Calculated properties

compound, space group, case, method, result
Si₂CGe, Pm, uniaxial [001] strain of +0.8%, DFT-PBEsol, lattice parameter a 5.765 Å; lattice constant b 3.451 Å; unit-cell edge length c 6.183 Å; crystal density 3.801 g/cm3; mean nearest-neighbor separation 2.054 Å; minimum first-shell distance around Si 1.919 Å
V2Pt3SSe9, P3m1, -, PBE+D3(BJ), lattice parameter a 3.649 Å; unit-cell edge length c 25.77 Å; crystal density 7.991 g/cm3; mean nearest-neighbor separation 2.501 Å
HfCoNiSi2, I-4m2, +3% uniaxial strain along [001], DFT-PBE, lattice parameter a 3.694 Å; unit-cell edge length c 9.987 Å; crystal density 8.586 g/cm3; mean nearest-neighbor separation 2.390 Å; minimum first-shell distance around Co 2.272 Å; longest center-to-vertex distance in the Co coordination polyhedron 2.272 Å
WMo₂C₃, P6̄m2, P = 9 GPa, DFT-PBEsol, lattice parameter a 2.870 Å; unit-cell edge length c 8.390 Å; crystal density 11.43 g/cm3; mean nearest-neighbor separation 2.167 Å; minimum first-shell distance around W 2.172 Å; longest center-to-vertex distance in the W coordination polyhedron 2.172 Å